HSE06+D3 predicts that CTe2 in Pbcn (+1.2% biaxial strain in the (001) plane) (remark: doubtful) has a directionally averaged hole effective mass (harmonic mean) of 0.527 m0.
HSE06 gives CsF6KTe in No. 149 an energy at which optical absorption first reaches 10 per micrometre of 5.536 eV, an optical reflectance for 589 nm light of 3.585 %, a refractive index at 589 nm of 1.467, a 589 nm extinction coefficient of 0.000, a refractive index at 193 nm of 0.902 and a 193 nm extinction coefficient of 1.269.
LDA gives AgW in No. 221 (at 12 GPa) a DOS within ~0.2 eV of EF of 1.157 states/eV per atom and a mean carrier speed at the Fermi energy of 3.991 10⁵ m/s.
HSE06 gives ordered Sn0.5Ge0.5Se0.125S0.125Te0.75 in No. 2 a calculated direct band gap of 0.435 eV.